DFT results

1. TiO2 in Pnma, #62: r2SCAN electron density of states mass 4.5 m_e, effective density of conduction states at 300 K 2.4e+20 per cm³, distance to the next conduction band 0.00 eV, hole mass 3.3 m_e, hole density of states mass 6.2 m_e, effective density of valence states at 300 K 3.9e+20 per cm³; vs expt.: TiO2 (anatase, I41/amd): hole mass = 0.8 m_e (298 K)
2. Pt2Ni9Sb in P4/mmm, #123: r2SCAN mean Bader charge (Ni) 0.12 e, mean Bader charge (Pt) -0.69 e, mean Bader charge (Sb) 0.30 e
3. Fr2PdS2 in Immm: r²SCAN+rVV10 shifted to the HSE06 gap refractive index at long wavelengths 2.36, electronic permittivity 5.57, refractive index at 589 nm 2.55, birefringence at long wavelengths 0.541, birefringence at 589 nm 0.774, onset of direct absorption at 1 per μm 2.79 eV
4. Y3AsS2 in Immm, #71: r2SCAN plasma frequency 5.51 eV, rms Fermi velocity 8.37 ×10⁵ m/s, resistivity times mean free path 14.0 ×10⁻¹⁶ Ω m², lowest plasma frequency 5.26 eV, highest plasma frequency 5.81 eV, resistivity times mean free path along best axis 13.2 ×10⁻¹⁶ Ω m²
5. Cu2KIBrCl in P21/m, #11: r²SCAN+rVV10 volume 26 Å³/atom
6. CeAgRbBr6 in P-31c, #163: HSE06 calculated band gap 1.9 eV
7. Co2Mg3La3 in C2/m, #12: r2SCAN largest spin moment within a sphere 0.95 μB
8. YTiTaO6 in P-31c: r2SCAN electron mass (in the ab plane) 5.0 m_e, electron mass (along c) 7.3 m_e
9. BaPd6In6 in Immm: r2SCAN states at the Fermi level per eV per atom of its element (Ba 5d) 0.62, states at the Fermi level per eV per atom of its element (Pd 4d) 0.30, states at the Fermi level per eV per atom of its element (In 5s) 0.064, states at the Fermi level per eV per atom of its element (In 5p) 0.49
10. AgCuK4As2 in C2/m, #12: r²SCAN+rVV10 electron density of states mass 0.55 m_e, effective density of conduction states at 300 K 1e+19 per cm³, distance to the next conduction band 0.17 eV, hole mass 2.9 m_e, hole density of states mass 2.8 m_e, effective density of valence states at 300 K 1.1e+20 per cm³
11. C4H6NiS6 in P21/c, #14: HSE06 calculated band gap 1.9 eV
12. MgRhGa in P-6m2: r2SCAN volume 16 Å³/atom
13. Rb3Ta2BS11 in Cc: r²SCAN+rVV10 nearest neighbours (B–S) 1.81 Å, nearest neighbours (S–S) 2.07 Å, nearest neighbours (Ta–S) 2.21 Å, nearest neighbours (Rb–S) 3.25 Å
14. ScY2As3 in I4/mmm, #139: r2SCAN (remark: metallic, and in good metals electrons carry most of the heat) bulk over shear modulus 1.45, longitudinal sound speed 5.50 km/s, transverse sound speed 3.30 km/s, mean sound speed 3.65 km/s, Debye temperature 380 K, minimum lattice thermal conductivity 0.82 W/(m K)
15. C12H12N4O3 in P-1, #2: r²SCAN+rVV10 gap slope with pressure -74.6 meV/GPa, calculated gap slope with log volume 1.13 eV, calculated least direct gap slope with log volume 0.98 eV, hydrostatic bulk modulus 15.1 GPa
16. Ag2BaAsSe4 in I222, #23: r²SCAN+rVV10 wavelength (dip in reflectance) 430 nm, reflectance (dip in reflectance) 23 %